Calculated properties

MnCu<sub>6</sub>La<sub>4</sub>S<sub>10</sub> (#2) was studied in vdW-DF3-opt2, where its magnetization M equals 0.24 μB per atom.
Heusler SnCuRh<sub>2</sub> was studied in BEEF-vdW, where its ΔE<sub>f</sub> equals -0.35 eV atom⁻¹.